[DFT (PBEsol)] VTi3C4 in Cmmm (remark: without LO-TO splitting): maximum zone-center phonon frequency (no LO-TO splitting) = 756 1/cm
[PET-MAD-S 1.6 (machine-learned potential)] WIr2In in P4/mmm (remark: without LO-TO splitting): maximum zone-center phonon frequency (no LO-TO splitting) = 185 1/cm
[SevenNet-l3i5 (machine-learned potential)] Hf2Pt2ZnHg in C2/m, (001) biaxial strain, ε_∥ = +1.6%, ε_⊥ = 0 (remark: without LO-TO splitting): maximum zone-center phonon frequency (no LO-TO splitting) = 201 1/cm
[hybrid DFT (HSE06)] BaCdW2O8 in I-4m2 (remark: without LO-TO splitting): maximum zone-center phonon frequency (no LO-TO splitting) = 1015 1/cm